Simulation summary

alpha-cristobalite SiO2(101) with 4.9 surface Si-H sites/nm², reaction Si-H* + BuSH → Si-SBu* + H2 (BuSH = butanethiol), 1.63 nm² cell by optB88-vdW//r²SCAN+rVV10 (remark: r2SCAN+rVV10 missed its lab check on barriers) => energy barrier with respect to the adsorbed state 2.02 eV, ΔE_TS (vs. separated reactants) 1.46 eV